{"formula": "CaK₂Cl₄", "sg": "I4/mmm", "xc": "DFT (r2SCAN)", "mean atomic volume [Å³/atom]": 32.0}
{"formula": "TiTa3", "sg": "Fm-3m", "xc": "SevenNet-l3i5 (machine-learned potential)", "bulk modulus K [GPa]": 169}
{"formula": "YTaGe", "sg": "P4/nmm", "xc": "DFT (PBEsol)", "remark": "without LO-TO splitting", "highest-frequency Γ mode without LO–TO splitting [1/cm]": 211}
{"formula": "Ni₂PdNbSi₄", "sg": "Pm", "xc": "LDA (VWN)", "near-Fermi-level density of states (DOS, window half-width ≈ 0.2 eV) [states/eV per atom]": 0.358}
{"formula": "LiRu₂Mn", "sg": "R3̄m", "case": "under 9 GPa", "xc": "DFT (PBEsol)", "volumetric change [%]": -3.797}
{"formula": "Al₂NiV₂B₂", "sg": "Cmmm", "case": "biaxially strained by -2% in the (001) plane", "xc": "DFT (r2SCAN)", "mean atomic volume [Å³/atom]": 10.3}
{"formula": "HfSrN₂O₈", "sg": "P3̄", "xc": "DFT (r2SCAN)", "strong-absorption onset (α = 10 μm⁻¹) [eV]": 4.667, "power reflection coefficient at 589 nm [%]": 9.598, "index of refraction n for 589 nm light": 1.898, "imaginary part of the refractive index at 589 nm": 0.000, "index of refraction n for 193 nm light": 2.283, "imaginary part of the refractive index at 193 nm": 0.675}
{"formula": "CuPtCr₂", "sg": "P4/mmm", "xc": "DFT (PBEsol)", "net magnetization [μB per atom]": 0.00}
{"formula": "AlFe₆Ge", "sg": "P6̄m2", "case": "magnetic moments reversed on every other (0001) plane", "xc": "HISS", "net magnetization [μB per atom]": 0.07}
{"formula": "HfVSe₃Te", "sg": "Pm", "xc": "rev-vdW-DF2", "remark": "doubtful", "spin polarization near the Fermi level [%]": 66.10}
{"formula": "V5CuCo4", "sg": "P4/mmm", "xc": "PET-OMat-S (machine-learned potential)", "E_f [eV atom⁻¹]": -0.09}
{"formula": "In₃PAs₂", "sg": "P3̄m1", "xc": "PET-OMat-S (machine-learned potential)", "mean atomic volume [Å³/atom]": 22.9}